First-principles data

the reaction Ir(acac)(CO)2(g) + 9/2 O2(g) → Ir(s) + 6 CO2(g) + CO(g) + 7/2 H2(g), acac: acetylacetonate by CCSD(T) with measured sublimation enthalpies -> ΔH_r at 298 K -18.61 eV
reaction MoO2Cl2(g) + 3 SiH3CH3(g) → MoSi2(s) + SiCl2(g) + 2 CO(g) + 15/2 H2(g) + CH3(g) by ωB97M-V with measured sublimation enthalpies and rev-vdW-DF2's formation energy of the solid (remark: this method missed its lab check) -> ΔH_r at 298 K 3.16 eV